Computed values

Al₂SeTe (No. 5) by r2SCAN → mean bond length at the Te site for 6-fold coordination 2.882 Å, mean bond length at the Se site for 6-fold coordination 2.785 Å
CaGeSeTe (No. 10) by r2SCAN → mean bond length at the Te site for 6-fold coordination 3.016 Å, mean bond length at the Se site for 6-fold coordination 3.015 Å
Ge₃Se₂Sn₂Te₃ (No. 8) by PBEsol → mean bond length at the Te site for 6-fold coordination 3.021 Å
La6P4TeSe (C2/m) by r2SCAN → mean bond length at the Te site for 6-fold coordination 3.199 Å, mean bond length at the Se site for 6-fold coordination 3.109 Å
Ca₃S₂SrTe₂ (No. 65) by r2SCAN → mean bond length at the Te site for 6-fold coordination 3.079 Å
AcNaSe₂Sr₂Te₂ (No. 10) by HSE06 → mean bond length at the Te site for 6-fold coordination 3.232 Å, mean bond length at the Se site for 6-fold coordination 3.233 Å
BiIn₂LaS₃Te (No. 6) by r2SCAN → mean bond length at the Te site for 6-fold coordination 3.290 Å, mean bond length at the S site for 6-fold coordination 3.094 Å
LaTe₄Tl₂Y (No. 10) by r2SCAN → mean bond length at the Te site for 6-fold coordination 3.335 Å